monoclinic hafnium oxide, Ti(Hf)–S(O), charge +1, spin 1/2, on the O site with 3 Hf at a mean 2.08 Å, about C1 symmetry, nucleus: S with 1 O at 2.27 Å, 1 Ti at 2.32 Å and 3 Hf at 2.49 to 2.87 Å, part of the defect and with the most spin / r²SCAN on HSE06 geometries (remark: this charge is never the stable one; the isotropic part lacks core polarization) / isotropic ³³S hyperfine coupling a: 61.7 MHz / axial ³³S hyperfine coupling b (A∥ = a + 2b): 50.9 MHz